Formula  System  Theory  Remark  Mean ICOHP of the intact back bonds to O before the modification (surface Zr bonded to 1 Br of the added atoms) [eV]  Mean ICOHP of the intact back bonds to O after the modification (surface Zr bonded to 1 Br of the added atoms) [eV]
hydroxylated monoclinic ZrO2(001), with 7.5 bridging OH per nm², after replacing 5.6 OH per nm² by Br  1.07 nm² surface cell  r²SCAN+rVV10  from a provisional projection  -4.14  -4.51